Crystal, System, Functional, Remark, Result
bare Al(100), "recoil ejection of Al from the surface, kick along the outward normal to the Al atom, which has 8 Al-Al bonds to the surface and is outermost, 1.27 nm² cell at 0 K", r²SCAN molecular dynamics, not checked against measurements, estimated asymptotic outward kinetic energy of Al for an initial recoil energy of 4.473 eV 0.15 eV; estimated asymptotic outward kinetic energy of Al for an initial recoil energy of 6.179 eV 1.89 eV
bare α-Al2O3(0001), "recoil ejection of Al from the surface, kick 25° from the outward normal at a random open azimuth to the Al atom, which has 3 Al-O bonds to the surface and is outermost, 1.37 nm² cell at 0 K", r²SCAN molecular dynamics, not checked against measurements, estimated asymptotic outward kinetic energy of Al for an initial recoil energy of 18.42 eV 0.30 eV; estimated asymptotic outward kinetic energy of Al for an initial recoil energy of 19.43 eV 1.12 eV; estimated asymptotic outward kinetic energy of Al for an initial recoil energy of 22.52 eV 3.87 eV